DFT results

Q: What does SevenNet-0 (machine-learned potential) give for orthorhombic Ni3Ag3Sn2 (space group No. 25) (+1% biaxial strain in the (010) plane)?
A: The E_strain is 0.870 meV/atom and the average in-plane stress (tensile positive) is 0.878 GPa.

In experiments on BiFeO3 (perovskite), the saturation moment per atom is 0.01 μB (in a saturating field, 5 K, weak ferromagnetism of canted antiferromagnet, epitaxial film, SQUID magnetometry).
Q: What does DFT-r2SCAN give for BiFeO3 (space group R3c) (+2% biaxial strain in the (10-10) plane, other dimensions held)?
A: The magnetic moment per atom is 0.93 μB per atom.

In experiments on WTe2 (Pmn21), the Young's modulus is 149.1 GPa (monolayer).
Q: What does rVV10 give for 2H-tungsten telluride (space group No. 194)?
A: The G_Hill is 28.00 GPa, the VRH-averaged elastic modulus E is 68.20 GPa, the C11 is 119.6 GPa, the C12 is 26.29 GPa and the C13 is 13.90 GPa.

Task: estimate the SevenNet-0 (machine-learned potential) result for tetragonal Cd3SSe2 (space group No. 119).
Answer: G_Hill 13.84 GPa, VRH-averaged elastic modulus E 37.81 GPa, C11 69.54 GPa, C12 30.43 GPa, C13 41.67 GPa and C33 57.33 GPa

Task: estimate the RPBE result for L12 TiZn3 (space group No. 221).
Answer: average DOS within approximately ±0.2 eV of the Fermi level 0.840 states/eV per atom, average Fermi velocity 3.420 10⁵ m/s, G_Hill 40.80 GPa, VRH-averaged elastic modulus E 106.5 GPa, C11 115.1 GPa and C12 79.38 GPa

Task: estimate the GFN1-xTB (tight binding) result for trigonal InGa2BN4 (space group No. 156).
Answer: cell volume per atom 11.9 Å³/atom

Task: estimate the DFT-PBEsol result for orthorhombic ScPb2TaO6 (space group No. 38) (+3.6% biaxial strain in the (010) plane).
Answer: maximum first-shell bond length around scandium 2.234 Å and relative change in the (010) interplanar spacing -2.212 %

Task: estimate the DFT-PBE result for monoclinic WCrB8 (space group No. 12) (-4.5% biaxial strain in the (100) plane).
Answer: calculated energy band gap 0.00 eV